When SiSe₂ (Pa3̄) is calculated with r²SCAN, the lowest optical phonon frequency at Γ (imaginary shown as negative) is 52.65 cm-1. We ran PET-OMat-S (machine-learned potential) on NaZnP (P63/mmc) and found that its bulk modulus B is 40 GPa.